Simulation summary

With r²SCAN+rVV10, we obtain for the reaction SiHCl3(g) → SiCl3* + H* (dissociative adsorption) at the two atoms of one dimer (bare Si and bare Si) on (2×1)-reconstructed Si(001) slab with the remaining surface sites capped by Cl atoms (2.36 nm² surface cell) a Si-Si distance at the transition state (a bond that the reaction forms) of 2.97 Å, a TS bond length of the new H-Si bond of 1.62 Å and a saddle-point distance R(Si···H) of the bond broken in the reaction of 1.67 Å.
With r²SCAN+rVV10, we obtain for the reaction Si2H6(g) → Si2H5* + H* (dissociative adsorption) at the two atoms of one dimer (bare Si and bare Si) on clean Si(001)-2×1 with a single C atom at the nearest non-bonded equivalent surface site (surface cell area 2.36 nm²) a d(Si–Si) at the TS (bond formed) of 2.83 Å, a d(H–Si) at the TS (bond formed) of 1.60 Å, a transition-state interatomic distance of the Si–H bond broken in the reaction of 1.73 Å and a lower bound on the magnitude of the imaginary frequency at the transition state of 125 cm^-1.
With r²SCAN+rVV10, we obtain for the reaction SiHCl3(g) → SiHCl2* + Cl* (dissociative adsorption) at the two atoms of one dimer (bare Si and bare Si) on H-terminated Si(001)-(2×1) apart from the reaction site, with one subsurface P atom directly below the reaction site (surface cell area 2.36 nm²) a d(Si–Si) at the TS (bond formed) of 2.44 Å, a d(Cl–Si) at the TS (bond formed) of 3.69 Å, a transition-state interatomic distance of the Si–Cl bond broken in the reaction of 2.18 Å and a lower bound on the magnitude of the imaginary frequency at the transition state of 42 cm^-1.
With r²SCAN+rVV10, we obtain for the reaction SiHCl3(g) → SiHCl2* + Cl* (dissociative adsorption) at the two atoms of one dimer (bare Si and bare Si) on H-terminated Si0.5Ge0.5(001)-(2×1) apart from the reaction site, pseudomorphically strained to Si (−2.0%) (surface cell area 2.36 nm²) (remark: one random arrangement of the alloy) a d(Si–Si) at the TS (bond formed) of 3.06 Å, a d(Cl–Si) at the TS (bond formed) of 2.42 Å, a transition-state interatomic distance of the Si–Cl bond broken in the reaction of 2.16 Å and a lower bound on the magnitude of the imaginary frequency at the transition state of 99 cm^-1.